With PBEsol on HSE06 bands with spin–orbit coupling, we obtain for IrGaS in No. 31 an electron mobility at 300 K (mean over directions) of 95.60 cm²/(V s) and a hole mobility at 300 K (mean over directions) of 242.6 cm²/(V s).

Calculations on CsKIn2O2 in No. 8 ([001], [010] shear strain component = +2.4%) with AM05 yield a calculated smallest direct gap of 1.396 eV.

With HSE06 hybrid DFT, we obtain for MgScPtRh in No. 216 (remark: doubtful: it includes the strain energy of another functional's geometry) a formation energy of -1.14 eV/atom.

Calculations on CdZn3S3Se in No. 160 ([0001], [11-20] shear strain component = +1.5%) with r2SCAN meta-GGA yield an energy relative to the unstrained cell of 0.346 meV/atom and a shear stress of 0.340 GPa.

Calculations on Ti3Mo2Zn in No. 65 with r2SCAN meta-GGA yield a density of states within about 0.2 eV of the Fermi level of 0.850 states/eV per atom, a Drude plasma energy (mean over directions) of 4.711 eV and a resistivity times mean free path, ρλ (mean over directions) of 9.358 10⁻¹⁶ Ω m².

With r2SCAN+D3(BJ), we obtain for AsCl2Br in P1 (at 2 GPa) a lowest optical phonon at the zone centre (negative if imaginary) of 63.37 cm⁻¹.

Calculations on sodium alanate in No. 63 with DFT (PBEsol) yield an electron effective mass of 0.77 m_e.

Calculations on W2TiSi2C5 in No. 160 with PET-MAD-S 1.6 (machine-learned potential) yield a bulk modulus of 207 GPa.

Calculations on SrAu2Sn2 in No. 139 with DFT (PBEsol) yield a volume of 24.8 Å³/atom.

Calculations on dihafnium nitride in No. 164 with r2SCAN meta-GGA yield a lowest optical phonon at the zone centre (negative if imaginary) of 113.8 cm⁻¹, a resistivity from phonons at 300 K (in the basal plane) of 44.10 μΩ cm, a resistivity from phonons at 300 K (along c) of 38.24 μΩ cm, an electron-phonon coupling constant λ of 0.609 and an electrons' mean free path at 300 K of 3.212 nm.

With HSE06 hybrid DFT, we obtain for ZrCuAg2 in I-4m2 (on the lattice of ZrAuAg2) a calculated band gap of 0.00 eV.

Calculations on TaPtGa in No. 216 (+1% uniaxial deformation along [110]) with r2SCAN meta-GGA yield a volume of 18.3 Å³/atom.

Calculations on PdAuNiSn2 in No. 156 ((10-10) plane strained biaxially by -0.5%) with optB88-vdW yield a volume of 19.3 Å³/atom.

With DFT (PBEsol), we obtain for Pd3In in Pm-3m (+2% uniaxial strain along [001]) a volume of 15.7 Å³/atom.

With DFT-LDA, we obtain for Sn7Si in No. 215 (remark: doubtful: it includes the strain energy of another functional's geometry) a formation energy of 0.06 eV/atom.

With r2SCAN meta-GGA, we obtain for MgSc2C in No. 166 (lattice fixed to that of MgSc2O) a lowest optical phonon at the zone centre (negative if imaginary) of 116.4 cm⁻¹, a resistivity from phonons at 300 K (in the basal plane) of 19.22 μΩ cm, a resistivity from phonons at 300 K (along c) of 184.4 μΩ cm, an electron-phonon coupling constant λ of 0.220 and an electrons' mean free path at 300 K of 8.649 nm.

Calculations on wurtz-kesterite Ag2ZnSiS4 ((010) plane strained biaxially by +3%) with DFT (PBEsol) (remark: without LO-TO splitting) yield a highest zone-center phonon of 496 cm-1.

Calculations on In2Al2P3Sb in No. 160 ((11-20) plane strained biaxially by -1%) with PET-OMat-S (machine-learned potential) yield an energy relative to the unstrained cell of 2.041 meV/atom and a mean in-plane stress, positive in tension of -1.260 GPa.

With DFT-LDA, we obtain for KCl2F in P4/mmm (remark: without LO-TO splitting) a highest zone-center phonon of 461 cm-1.

With r2SCAN meta-GGA, we obtain for Ca4AsP11 in No. 1 ((100) plane strained biaxially by +1%) an energy relative to the unstrained cell of 1.001 meV/atom and a mean in-plane stress, positive in tension of 0.717 GPa.

Calculations on La2Au3Ga in No. 25 with HSE06 hybrid DFT yield a formation energy of -0.85 eV/atom.

With HSE06 hybrid DFT, we obtain for Ni3Zn3Si in No. 166 an elastic constant C44 of 44.24 GPa, a Poisson's ratio (Hill average) of 0.360, a longitudinal speed of sound in a polycrystal of 5.218 km/s, a transverse speed of sound in a polycrystal of 2.443 km/s and an elastic Debye temperature of 350.1 K.

Calculations on TaNb5S6 in No. 162 ((0001) plane strained biaxially by +2%) with HSE06 hybrid DFT yield a lowest optical phonon at the zone centre (negative if imaginary) of 77.17 cm⁻¹.

Calculations on NbMnRuIr in No. 216 ((111) plane strained biaxially by +0.5%) with DFT (PBEsol) yield a lowest optical phonon at the zone centre (negative if imaginary) of 172.7 cm⁻¹.